{"compound": "gaseous Al(MeCp)", "system": "10 Pa in 100 Pa of N2", "method": "unimolecular rate theory on r2SCAN-D4//PBE0-D3(BJ)", "remark": "the same calculation in ωB97M-V missed its lab check on main-group rates", "upper bound on the total one-step unimolecular decomposition rate constant, as log10(k/s⁻¹), at 100 °C": -34.4, "upper bound on the total one-step unimolecular decomposition rate constant, as log10(k/s⁻¹), at 200 °C": -23.5, "upper bound on the total one-step unimolecular decomposition rate constant, as log10(k/s⁻¹), at 300 °C": -16.3, "upper bound on the total one-step unimolecular decomposition rate constant, as log10(k/s⁻¹), at 400 °C": -11.3, "T(k_tot,upper = 0.01 s⁻¹) for one-step unimolecular decomposition [°C]": 725}